Simulation summary

* AlGaIn2Sb4 [No. 8], +1.5% biaxial strain in the (001) plane: DFT-PBE energy relative to the unstrained cell 3.227 meV/atom, mean in-plane stress, positive in tension 1.045 GPa
* 8H-carborundum, -0.75% biaxial strain in the (0001) plane: CHGNet 0.3.0 (machine-learned potential) energy relative to the unstrained cell 1.070 meV/atom, mean in-plane stress, positive in tension -2.211 GPa
* Sn2S3Se [Ima2], +2% biaxial strain in the (001) plane: DFT-PBEsol energy relative to the unstrained cell 4.814 meV/atom, mean in-plane stress, positive in tension 1.630 GPa
* TaW3Ag [Cm], -2% uniaxial strain along [001]: PET-OMAD-S (machine-learned potential) energy relative to the unstrained cell 7.188 meV/atom, uniaxial stress, positive in tension -7.271 GPa
* Bi2Cu3Ag3 [No. 25], -1.5% biaxial strain in the (001) plane: PET-MAD-S 1.6 (machine-learned potential) energy relative to the unstrained cell 1.804 meV/atom, mean in-plane stress, positive in tension -1.036 GPa
* monoclinic cobalt monogermanide, -2.4% biaxial strain in the (001) plane, other dimensions held: PET-OMat-S (machine-learned potential) energy relative to the unstrained cell 18.09 meV/atom, mean in-plane stress, positive in tension -9.631 GPa
* GeSiO4 [No. 20], +3% biaxial strain in the (001) plane: revPBE+D3 energy relative to the unstrained cell 5.089 meV/atom, mean in-plane stress, positive in tension 1.976 GPa
* NbCoTe2, sheet, +2% biaxial strain in its plane: DFT-r2SCAN energy relative to the unstrained cell 8.751 meV/atom, mean in-plane stress, positive in tension 2.082 N/m